Calculated properties

La₂CuAu [Amm2] | revTPSS | N(E) within ~0.2 eV of E_F 0.885 states/eV per atom | average electron speed at the Fermi level 3.058 10⁵ m/s
La2Cu [I4/mcm] | WC | N(E) within ~0.2 eV of E_F 1.261 states/eV per atom
SrCu3Ga [I4mm] | r2SCAN | N(E) within ~0.2 eV of E_F 0.423 states/eV per atom
Ti₂TaAl₃ [P2/m] | optB88-vdW | N(E) within ~0.2 eV of E_F 0.666 states/eV per atom
CaAl₃Ge [Cm] | PBEsol | N(E) within ~0.2 eV of E_F 0.480 states/eV per atom | polarization-averaged intraband plasma energy 5.142 eV | ρ × λ (directional average) 13.06 10⁻¹⁶ Ω m²
AuPd₂Sn₂Sb [R-3m] | PBEsol (remark: doubtful) | N(E) within ~0.2 eV of E_F 0.435 states/eV per atom
Si₃C [Imm2] | r²SCAN+SOC | N(E) within ~0.2 eV of E_F 0.093 states/eV per atom
In₂B₂N₂SbAs [Cm] | r2SCAN | N(E) within ~0.2 eV of E_F 0.091 states/eV per atom
Ce2O2Te [P-3m1] | PBEsol | N(E) within ~0.2 eV of E_F 2.320 states/eV per atom | electron spin polarization in an energy window around E_F 91.87 % | largest local spin magnetic moment μ_spin 0.763 μ_B
Ta₂Cu [Fmmm] | vdW-DF3-opt1 | N(E) within ~0.2 eV of E_F 0.704 states/eV per atom | average electron speed at the Fermi level 4.754 10⁵ m/s
Ru₂Ni₂Co [Immm] | LDA | N(E) within ~0.2 eV of E_F 1.504 states/eV per atom | electron spin polarization in an energy window around E_F -4.98 % | largest local spin magnetic moment μ_spin 0.648 μ_B
CrMoPd₈ [P4/m], at the lattice parameters of CrMoNi₈ | r2SCAN | N(E) within ~0.2 eV of E_F 0.632 states/eV per atom
Ta₂Nb₂Pt [Cm] | r²SCAN+SOC | N(E) within ~0.2 eV of E_F 0.753 states/eV per atom
L12 Ni₃Sn, (001) plane strained biaxially by +3%, remaining dimensions unchanged | HSE06 | N(E) within ~0.2 eV of E_F 0.421 states/eV per atom | average electron speed at the Fermi level 2.159 10⁵ m/s | energy relative to the unstrained structure 25.78 meV per atom | average in-plane stress (tensile positive) 10.14 GPa
Zn₃STe₂ [P-3m1] | LDA | N(E) within ~0.2 eV of E_F 0.375 states/eV per atom
Au₃Ag₂In [P-6m2], applied [11-20]–[0001] shear of +2.25% | PBEsol | N(E) within ~0.2 eV of E_F 0.279 states/eV per atom | energy relative to the unstrained structure 1.176 meV per atom | stress in shear 0.841 GPa
Li2BaBiP [I4mm] | optB86b-vdW | N(E) within ~0.2 eV of E_F 0.149 states/eV per atom
PdNi₂Sn₄ [R-3m] | HSE06 | N(E) within ~0.2 eV of E_F 0.270 states/eV per atom
CaAuSb [P63mc], -1.2% uniaxial strain along [1-100] | sX-LDA | N(E) within ~0.2 eV of E_F 0.043 states/eV per atom
SrAg₂GaSn [Imm2] | HSE06 | N(E) within ~0.2 eV of E_F 0.427 states/eV per atom
MgIn₃ [I4/mmm] | OFR2 | N(E) within ~0.2 eV of E_F 0.398 states/eV per atom | average electron speed at the Fermi level 12.25 10⁵ m/s
VPd2Al [Fm-3m] | SCAN+rVV10 (remark: not the ground state) | N(E) within ~0.2 eV of E_F 0.666 states/eV per atom | average electron speed at the Fermi level 4.292 10⁵ m/s | electron spin polarization in an energy window around E_F 32.21 % | largest local spin magnetic moment μ_spin 1.926 μ_B
NiAg [R-3m] | r2SCAN | N(E) within ~0.2 eV of E_F 0.744 states/eV per atom | average electron speed at the Fermi level 4.068 10⁵ m/s | electron spin polarization in an energy window around E_F -60.68 % | largest local spin magnetic moment μ_spin 0.728 μ_B
NbCuZn [P-6m2] | vdW-DF3-opt1 | N(E) within ~0.2 eV of E_F 0.625 states/eV per atom | average electron speed at the Fermi level 3.391 10⁵ m/s
HfZrMo2 [P4/mmm] | TPSS | N(E) within ~0.2 eV of E_F 1.661 states/eV per atom | average electron speed at the Fermi level 4.016 10⁵ m/s
Rh2Ru [Immm] | vdW-DF-cx | N(E) within ~0.2 eV of E_F 0.967 states/eV per atom | average electron speed at the Fermi level 4.796 10⁵ m/s
Ga4Sb3P [P-43m], -4.5% uniaxial strain along [111], other dimensions held | mBEEF | N(E) within ~0.2 eV of E_F 0.013 states/eV per atom | energy relative to the unstrained structure 32.88 meV per atom | applied uniaxial stress (σ > 0 for tension) -6.498 GPa
CdZr₃N₄ [I4/mmm] | r2SCAN | N(E) within ~0.2 eV of E_F 0.258 states/eV per atom
AlPbTe₃ [P-31m] | SCAN | N(E) within ~0.2 eV of E_F 0.593 states/eV per atom
TiMo₂Pt₂Al₃ [P4mm] | HSE06 | N(E) within ~0.2 eV of E_F 0.322 states/eV per atom
V5Mo2 [I4/mmm], at 5 GPa | LDA | N(E) within ~0.2 eV of E_F 1.172 states/eV per atom
Ca2Ir3As [R-3m] | r²SCAN+rVV10 | N(E) within ~0.2 eV of E_F 0.466 states/eV per atom